Within r2SCAN, an O atom (bonded to 2 In and 1 Zn; to 3 In and 1 Zn without the defect; 2.40 Å from the defect) at interstitial H (charge -1; as a hydroxyl; nearest metals In at 2.6 Å, In at 2.7 Å, In at 3.2 Å, In at 3.2 Å and In at 3.4 Å) in amorphous ternary oxide containing indium and zinc in a mole ratio of 1 to 1 (remark: not checked against measurements; a learned potential made the glass; it may ionize in a larger cell; metals trap two of the electrons, and in HSE06 such forms are almost never as stable as charge +1; without the cell's charged background, about 0.2 eV higher per unit of positive charge; with the core hole its sign may differ) is found to have an initial-state oxygen 1s core-electron binding energy minus its mean value in the film without defects of -0.53 eV and an O 1s binding energy shift without final-state effects, relative to the same atom in the absence of the defect of -0.71 eV.